DFT results

Crystal  Symmetry  System  Functional  Result
AlCu  P4/mmm  uniaxial [110] strain of -0.75%  DFT-PBEsol  near-Fermi-level density of states (DOS, window half-width ≈ 0.2 eV) 0.329 states/eV per atom; mean Fermi speed 9.381 10⁵ m/s; strain-induced change in total energy 0.450 meV atom⁻¹; uniaxial stress (tension positive) -1.174 GPa
Ti2TaNbN4  Pmm2  on the lattice of Zr2TaNbN4  optB88-vdW  near-Fermi-level density of states (DOS, window half-width ≈ 0.2 eV) 0.484 states/eV per atom
RhIrO4  Cmmm  -  DFT (r2SCAN)  near-Fermi-level density of states (DOS, window half-width ≈ 0.2 eV) 0.495 states/eV per atom
oP10-iron tetraboride  -  at a pressure of 5 GPa  DFT-PBE  near-Fermi-level density of states (DOS, window half-width ≈ 0.2 eV) 0.334 states/eV per atom
Ag$_{2}$Cu$_{2}$PF  P4mm  at a pressure of 10 GPa  AM05  near-Fermi-level density of states (DOS, window half-width ≈ 0.2 eV) 0.224 states/eV per atom
VPtSi  F$\bar{4}$3m  at a pressure of 16 GPa  DFT-PBE  near-Fermi-level density of states (DOS, window half-width ≈ 0.2 eV) 0.727 states/eV per atom; mean Fermi speed 1.726 10⁵ m/s; electron spin polarization in an energy window around E$_{F}$ 92.54 %; largest single-site spin moment (m$_{max}$) 0.958 Bohr magnetons
Zr$_{3}$MoN$_{4}$  Cmmm  at a pressure of 6 GPa  DFT-PBE  near-Fermi-level density of states (DOS, window half-width ≈ 0.2 eV) 0.310 states/eV per atom
Ir3Al  Pm-3m  -  DFT-PBEsol  near-Fermi-level density of states (DOS, window half-width ≈ 0.2 eV) 1.019 states/eV per atom; mean Fermi speed 3.416 10⁵ m/s
Ba$_{2}$RuTaO$_{6}$  Fm$\bar{3}$m  -  RPBE  near-Fermi-level density of states (DOS, window half-width ≈ 0.2 eV) 0.358 states/eV per atom; electron spin polarization in an energy window around E$_{F}$ -90.32 %; largest single-site spin moment (m$_{max}$) 0.770 Bohr magnetons
TiCo  Pm-3m  -  RPBE  near-Fermi-level density of states (DOS, window half-width ≈ 0.2 eV) 0.826 states/eV per atom; mean Fermi speed 3.561 10⁵ m/s; electron spin polarization in an energy window around E$_{F}$ 56.03 %; largest single-site spin moment (m$_{max}$) 1.023 Bohr magnetons
Co2NiSn2S2  C2/m  -  DFT-PBE  near-Fermi-level density of states (DOS, window half-width ≈ 0.2 eV) 0.546 states/eV per atom; electron spin polarization in an energy window around E$_{F}$ 9.80 %; largest single-site spin moment (m$_{max}$) 0.669 Bohr magnetons
WMo  Pmm2  +2.4% uniaxial strain along [010]  rev-vdW-DF2  near-Fermi-level density of states (DOS, window half-width ≈ 0.2 eV) 0.534 states/eV per atom